crystal	case	theory	remark	result
amorphous SiO2 with 4.1 Si-CH3 per nm²	etch step (*O)2Si(CH3)2 + HCl(g) → (*O)SiCl(CH3)2 + *OH (HCl breaking the Si-O back bond), at the Si that starts bonded to O at 1.64, O at 1.65, C at 1.84 and C at 1.85 Å, whose 1.65 Å bond breaks, 1.45 nm² cell	HSE06-D3(BJ)//r2SCAN+rVV10 with a ωB97M-V cluster correction	r2SCAN+rVV10 missed its lab check on barriers; may include the release of crowding strain; one patch of a glass that a learned potential made; one site of one small amorphous model	E(TS) − E(adsorbed reactants) 1.42 eV; barrier height relative to the separated reactants 1.12 eV; reverse barrier 0.74 eV
bare (100) face of TiN	reaction [C2H5O]* + Ru(dmbd)(CO)3 → [C2H5O]Ru(dmbd)(CO)2* + CO (Ru(dmbd)(CO)3 = tricarbonyl(2,3-dimethylbutadiene)ruthenium) at a full inhibitor layer of ethanol (bound by EtOH → C2H5O* + ½ H2; 6.7 per nm²), less one molecule per cell,, 1.78 nm² supercell	optB88-vdW//r2SCAN+rVV10	not checked against measurements; a higher saddle may lie on the way; an unconfirmed saddle; its electronic state is in doubt	E_TS − E_IS, with the adsorbed state as initial state (IS) 2.67 eV
Si(111), with one H on each top Si atom	etch step (*Si)SiH2Cl + HCl(g) → *SiH + SiH2Cl2(g) (HCl breaking the last Si-Si back bond), 1.15 nm² cell	RPBE//r2SCAN+rVV10	r2SCAN+rVV10 missed its lab check on barriers	E(TS) − E(adsorbed reactants) 1.68 eV; barrier height relative to the separated reactants 1.70 eV; reverse barrier from the adsorbed products 2.41 eV
Si0.5Ge0.5(100)-(2×1) surface, each dimer atom capped by one Cl	etch step (*Ge)2GeCl2 + Cl2(g) → (*Ge)GeCl3 + *GeCl (Cl2 breaking the Ge-Ge back bond; once the site has reacted with 1 Cl2), at a site where one Ge atom starts bonded to Cl at 2.14, Cl at 2.25, Ge at 2.43, Ge at 2.53 Å, 1.22 nm² cell	rev-vdW-DF2//r2SCAN+rVV10	r2SCAN+rVV10 missed its lab check on barriers; a lower path may exist; includes the strain of a crowded layer; one random arrangement of the alloy	forward activation barrier starting from the adsorbed reactant 0.43 eV; TS energy relative to separated reactants 0.29 eV; reverse barrier 2.47 eV; largest cumulative energy rise between any state and a later one on the reaction pathway 0.43 eV
amorphous Si3N4 with 4.3 NH2 and 4.3 NH per nm², carrying the product of Ru(chd)(CO)3 → Ru(chd)(CO)2* + CO	reaction Ru(chd)(CO)2* + H2 → RuH(CO)2(chd·H)* (and then RuC8H10O2 leaves to the gas), 1.16 nm² supercell	HSE06-D3(BJ)//r2SCAN+rVV10	not checked against measurements; its edge-sharing tetrahedra may be unusually reactive; one patch of a glass that a learned potential made; the slab has a lower form	E_TS − E_IS, with the adsorbed state as initial state (IS) 0.85 eV; TS energy relative to separated reactants 0.67 eV; ΔE, separated reactants → adsorbed products -0.15 eV; reaction energy from the separated reactants to the separated products 0.67 eV; E_des of the gaseous product 0.82 eV